Calculated properties

| formula | space group | theory | remark | bulk ballistic conductance per area at 300 K (along [010]) [×10¹⁵ S/m²] |
|---|---|---|---|---|
| RhAl (rhodium aluminide) | Pm3̄m, no. 221 | DFT (r2SCAN) | not checked against measurements | 0.469 |